First-principles data

## bare Ru(0001) surface, surface Ru atom (bonded to 9 Ru, and to O of the adsorbate; level with the adsorbate-free surface's top heavy atom; one of 2 alike) beside intact adsorbed benzaldehyde, coverage 0.99 × 10¹⁴ cm⁻²
RPBE ΔSCF on r2SCAN+rVV10 geometries results
remark: its lab check passed, but had no case like this
binding energy of the Ru 3d5/2 photoemission line (zero at the Fermi level, calibrated using one measured line): 279.69 eV
ΔBE(Ru 3d5/2) vs. the substrate peak: -0.31 eV